Computed values

According to PET-MAD-S 1.6 (machine-learned potential), trigonal MoTaCN [#156] (P3m1 order with 19% unlike pairs) has a C44 of 186.7 GPa, a highest Γ-point phonon frequency of the simulation cell of 665.8 1/cm, an energy difference ΔE with respect to the P3m1 arrangement having 12% dissimilar-atom pairs of -7.190 meV atom⁻¹, a Poisson's ratio from the Hill-averaged bulk and shear moduli of 0.252, a longitudinal sound velocity vl (polycrystalline) of 6.621 km/s and a transverse elastic wave velocity in the polycrystal of 3.813 km/s. According to PET-OMat-S+D3(BJ) (machine-learned potential), RbAlS2 [Immm] has an E_f of -1.38 eV per atom.